First-principles data

Y2Se3 [Fddd], As on Se's site by the study of a defect (r2SCAN+rVV10, against HSE06's band edges, with one trapped carrier's self-interaction removed) → defect's formation energy in mid-gap, under the growth that favours it 1.42 eV
I6PbTh [P-31c, No. 163], I-site Te (TeI) by the study of a defect (r2SCAN+rVV10, against HSE06's band edges) → defect's formation energy in mid-gap, under the growth that favours it 1.15 eV
tetragonal CsPb2Cl5 [I4/mcm], interstitial H by the study of a defect (r2SCAN, against HSE06's band edges) → defect's formation energy in mid-gap, under the growth that favours it 1.55 eV
Sr4N2ICl [R-3m], S on Cl's site by the study of a defect (r2SCAN+rVV10, against HSE06's band edges, with one trapped carrier's self-interaction removed) → defect's formation energy in mid-gap, under the growth that favours it 0.25 eV, peak of the defect's emission 1.95 eV, defect's classical barrier to capture 2.35 eV